Simulation summary

compound  space group  case  theory  remark  result
trigonal Mg2Y2LuIn  No. 164  +0.75% biaxial strain in the (0001) plane  DFT-r2SCAN  -  cell volume per atom 26.7 A^3/atom
hexagonal BaPdSn  No. 194  -  PBEsol+DMFT  -  maximum long-time d-shell magnetic moment in the paramagnetic phase 0.014 Bohr magnetons; largest instantaneous d-shell magnetic moment 0.581 Bohr magnetons; m*/m_band 1.004
LiKO  R3m  -  DFT-HSE06  -  calculated electronic band gap 3.34 eV
rhombohedral YPdGe2  No. 166  -  DFT-PBEsol  -  directionally averaged resistivity–mean free path product 15.91 10⁻¹⁶ Ω m²; (ρλ)_ab 16.80 10⁻¹⁶ Ω m²; out-of-plane (c-axis) ρλ product 14.37 10⁻¹⁶ Ω m²; Hill-averaged Poisson ratio 0.344; v_L (polycrystal) 4.530 km/s; v_t (polycrystal) 2.206 km/s
monoclinic FePtNi10  No. 12  -  HSE12  -  near-Fermi-level density of states (DOS, window half-width ≈ 0.4 eV) 0.193 states/eV per atom; near-E_F spin polarization -1.42 %; maximum local spin moment 3.502 Bohr magnetons
cubic NiIn4  No. 221  -  DFT-PBEsol  without LO-TO splitting  top zone-centre optical mode 284 cm^-1
NaTl2GaF6  P-3m1  -  DFT-r2SCAN  -  E_form -2.55 eV per atom
triclinic ordered PbHg2Se1.5S1.5  No. 1  -  DFT-HSE06  doubtful: it relaxed to a cell whose proportions differ from the given one's by over 8%  calculated direct gap E_g,dir 2.120 eV; harmonic average of the effective mass of holes over crystal directions 0.911 m_0
cubic Cs2CdGeCl6  No. 225  -  PET-MAD-S 1.6 (machine-learned potential)  -  v_L (polycrystal) 3.767 km/s; v_t (polycrystal) 2.086 km/s; θ_D^el 224.2 K
tetragonal LiCa2PO  No. 123  -  TASK  -  m_e* 0.30 m_0
rhombohedral Ca2Zn3O5  No. 160  -  OFR2  -  m_e* 0.24 m_0
orthorhombic ordered Sn0.5Ge0.25Si0.25O2  No. 35  -  DFT-PBEsol  without LO-TO splitting  top zone-centre optical mode 811 cm^-1